Simulation summary

| crystal | case | method | remark | activation energy Ea with respect to the adsorbed reactant state [eV] | saddle-point energy relative to the separated-reactant asymptote [eV] | reverse barrier [eV] | ΔE‡_overall (maximum of Ej − Ei with state j after state i) [eV] |
|---|---|---|---|---|---|---|---|
| amorphous SiO2 with 4.1 OH per nm² | etch step (*O)3SiF + CF4(g) → (*O)2SiF2 + *OCF3 (CF4 breaking the Si-O back bond), at the Si that starts bonded to F at 1.58, O at 1.60, O at 1.61 and O at 1.63 Å, whose 1.63 Å bond breaks, 1.45 nm² cell | HSE06-D3(BJ)//r2SCAN+rVV10 with a ωB97M-V cluster correction | r2SCAN+rVV10 missed its lab check on barriers; one patch of a glass that a learned potential made; one site of one small amorphous model; the reference surface relaxed to a lower form; the surface is metastable, as it has a lower form | 3.19 | 2.92 | 4.30 | 3.19 |